## Fe3Cu (space group Pm-3m)
WC results
magnetic moment: 1.46 μB/atom

## PtCoNi (space group P3m1)
AM05 results
magnetic moment: 0.93 μB/atom